{"formula": "B2 Ni1 Ta1(001) slab", "sg": "Pnma", "case": "8.1 Å film", "xc": "PBEsol", "density of states within about 0.2 eV of the Fermi energy [states/eV per atom]": 0.539}
{"formula": "F2 Zn1", "case": "(001) surface slab, about 8 Å thick", "xc": "HSE06@PBE", "IP [eV]": 9.54}